Calculated properties

| Compound | Space group | Functional | Bulk modulus [GPa] |
|---|---|---|---|
| Ti2Ni2In | P4/mbm | MACE-MPA-0 (machine-learned potential) | 120 |
| Ca2LaPt2PdPb3 | Amm2 | PET-OMat-S (machine-learned potential) | 65 |